{"formula": "PbAs₂CSe₅", "sg": "P3m1, no. 156", "xc": "r2SCAN+rVV10", "calculated smallest valence-to-conduction band gap at the same k-point [eV]": 0.237}